SrP (P-62m) | DFT-HSE06 | computed VBM–CBM gap 1.1 eV
tetragonal Hf5MnRu4 (P4/mmm) | derived from VASP (r2SCAN) and from the RPA on formation and cohesion (on r2SCAN's orbitals) | shift in formation energy E_f on going from DFT to RPA 0.02 eV atom⁻¹
orthorhombic Mn3C (Pnma) | PBEsol+DMFT at 600 K with a fixed double counting, paramagnetic | DMFT spectral gap in the paramagnetic state 0.0 eV | mass renormalisation factor within DMFT 3.48 | Sommerfeld coefficient γ per formula unit from DMFT 46.7 mJ/(mol K²) | largest instantaneous local magnetic moment along one axis from DMFT 2.69 μ_B | largest long-lived local moment of the paramagnet along a single axis from dynamical mean-field theory 1.84 μ_B
hexagonal antiperovskite Ba3SbN, (21-30) slab | DFT-r2SCAN (remark: perhaps lowered by a distortion) | surface formation energy 0.6 J/m^2
orthorhombic Ti2NbSi (Cmcm), (130) slab | DFT-r2SCAN | vacuum work function 4.3 eV
orthorhombic Y2Co3P4 (Cmce) | DFT-r2SCAN | atomic volume 15 Å³ per atom
cubic Ti6ZnSn (Pm-3) | r2SCAN+DMFT at 600 K with a fixed double counting, paramagnetic | DMFT spectral gap in the paramagnetic state 0.0 eV | mass renormalisation factor within DMFT 1.25 | Sommerfeld coefficient γ per formula unit from DMFT 23.9 mJ/(mol K²) | DMFT instantaneous local magnetic moment 1.655 μ_B | local magnetic moment at long times in dynamical mean-field theory 0.19 μ_B
orthorhombic Sc3SbTe3 (Pmmm) | DFT-r2SCAN | formation energy from the elements -1.3 eV atom⁻¹